A W atom (in F5W; bonded to 5 F, and to S of the surface) of the adsorbed product of the step S-H* + WF6 → S-WF5* + HF on Ge(100)-(2×1), with one SH and one H on each dimer, and every SH on the same side of the row (coverage 0.78 per nm²) was studied in PBEsol ΔSCF on r2SCAN+rVV10 geometries (remark: its lab check passed, but had no case like this; its calibration, in a metal, may not carry over; the product may have lower forms; less sure, as electrons probably drifted into a level that the hole pulls down; functionals disagree widely; less sure for a transition metal in a compound), where its W 4f7/2 binding energy (referenced to the vacuum level of the adsorbate-free surface, calibrated to one measured line) equals 39.88 eV.

A W atom (bonded to 1 O at 2.06 Å and 10 W at 2.69 to 3.25 Å; bonded to the added O; 4.4 Å into the electrode from the electrode's other outer plane) at interstitial O (3.3 Å into the electrode from the electrode's outer plane) in a stack of amorphous Al$_{2}$O$_{3}$ film with W(110) top and bottom electrodes and 6.2 × 10¹⁴ cm⁻² of extra oxygen was studied in r2SCAN ΔSCF (remark: atoms' shifts narrowly missed their lab check; one small model of the interface; the stack has a lower, rebuilt form), where its W 4f7/2 core-electron binding energy (CEBE) from the Fermi level, with one-line calibration to experiment equals 31.32 eV and its W 4f core-electron binding energy (CEBE) minus its mean inside the electrode without the defect equals 0.20 eV.

Within r2SCAN ΔSCF on r2SCAN+rVV10 geometries, a W atom (in F5W; bonded to 5 F, and to O of the surface) of the adsorbed product of the step O-H* + WF6 → O-WF5* + HF on hydroxylated β-Ga$_{2}$O$_{3}$(010) surface with 5.8 terminal and 5.8 bridging OH groups per nm² (surface coverage 0.73 nm⁻²) (remark: its lab check passed, but had no case like this; its calibration, in a metal, may not carry over; the product may have lower forms; less sure, as electrons probably drifted into a level that the hole pulls down; functionals disagree widely; less sure for a transition metal in a compound) is found to have a W 4f7/2 binding energy (referenced to the vacuum level of the adsorbate-free surface, calibrated to one measured line) of 42.44 eV.

Within RPBE ΔSCF on r2SCAN+rVV10 geometries, a W atom (in F5W; bonded to 5 F, and to Al of the surface) of the adsorbed product of the step WF6 → WF5* + F* on adsorbate-free Al (111) facet (surface coverage 0.91 nm⁻²) (remark: its lab check passed, but had no case like this; its calibration, in a metal, may not carry over; the product may have lower forms; less sure for a transition metal in a compound) is found to have an E$_{B}$(W 4f7/2) (E$_{F}$ = 0, calibrated to one experimental line) of 32.75 eV.

Within HSE06 ΔSCF on r2SCAN+rVV10 geometries, a W atom (in F5W; bonded to 5 F, and to 2 O of the surface) of reacted WF6 (split into F5W (on Al and O) and F (on Al)) on bare a-Al$_{2}$O$_{3}$ surface (surface coverage 0.90 nm⁻²) (remark: its lab check passed, but had no case like this; one small patch, and a learned potential made the glass; its calibration, in a metal, may not carry over; other products may be lower; less sure, as electrons probably drifted into a level that the hole pulls down; functionals disagree widely; less sure for a transition metal in a compound) is found to have a W 4f7/2 binding energy (referenced to the vacuum level of the adsorbate-free surface, calibrated to one measured line) of 43.89 eV.

A W atom (in Cl3W; bonded to 3 Cl, and to 4 Rh of the surface) of the adsorbed product of the step WCl4* → WCl3* + Cl* (earlier: WCl5 dissociates at its bond to Cl) on bare Rh(111) (coverage 1.01 per nm²) was studied in r2SCAN ΔSCF on r2SCAN+rVV10 geometries (remark: its lab check passed, but had no case like this; its calibration, in a metal, may not carry over; the product may have lower forms; less sure for a transition metal in a compound), where its E$_{B}$(W 4f7/2) (E$_{F}$ = 0, calibrated to one experimental line) equals 32.41 eV.

Within PBEsol ΔSCF on r2SCAN+rVV10 geometries, a surface W atom (bonded to 10 W, and to O of the adsorbate; 0.1 Å above the adsorbate-free surface's top heavy atom; one of 2 alike) beside intact adsorbed W(CO)6 on adsorbate-free W (110) facet (surface coverage 0.88 nm⁻²) (remark: its lab check passed, but had no case like this; partly dissociated, with a bond stretched by over 18%; at best metastable, as a reacted form is lower) is found to have an E$_{B}$(W 4f7/2) (E$_{F}$ = 0, calibrated to one experimental line) of 31.39 eV and a W 4f7/2 binding energy shift relative to the substrate peak of 0.00 eV.

A W atom (in C5O5W; bonded to 5 C, and to 4 Cu of the surface) of reacted W(CO)6 (split into C5O5W (on Cu) and CO (on Cu)) on adsorbate-free Cu (100) facet (surface coverage 0.99 nm⁻²) was studied in RPBE ΔSCF on r2SCAN+rVV10 geometries (remark: its lab check passed, but had no case like this; its calibration, in a metal, may not carry over; other products may be lower; less sure for a transition metal in a compound), where its E$_{B}$(W 4f7/2) (E$_{F}$ = 0, calibrated to one experimental line) equals 31.34 eV.

Within r2SCAN ΔSCF on r2SCAN+rVV10 geometries, a W atom (in C12H30N4W; bonded to 4 N, and to 2 O of the surface) of reacted W(NtBu)2(NMe2)2 (turned into C12H31N4OW (with OH from the slab, on Hf and O)) on surface-hydroxylated m-HfO$_{2}$($\bar{1}$11) (2.3 OH_t and 2.3 OH_br per nm²) (surface coverage 0.57 nm⁻²) (remark: its lab check passed, but had no case like this; its calibration, in a metal, may not carry over; other products may be lower; less sure for a transition metal in a compound) is found to have a W 4f7/2 binding energy (referenced to the vacuum level of the adsorbate-free surface, calibrated to one measured line) of 38.53 eV.

Within PBEsol ΔSCF on r2SCAN+rVV10 geometries, a W atom (in Cl4W; bonded to 4 Cl, and to 2 O of the surface) of reacted WCl5 (split into Cl4W (on Mo and O) and Cl (on Mo)) on Mo(110), with half a layer of O in threefold hollows (2×1) (coverage 0.89 per nm²) (remark: its lab check passed, but had no case like this; its calibration, in a metal, may not carry over; other products may be lower; about the mean of a spin-split line; less sure for a transition metal in a compound) is found to have an E$_{B}$(W 4f7/2) (E$_{F}$ = 0, calibrated to one experimental line) of 32.79 eV.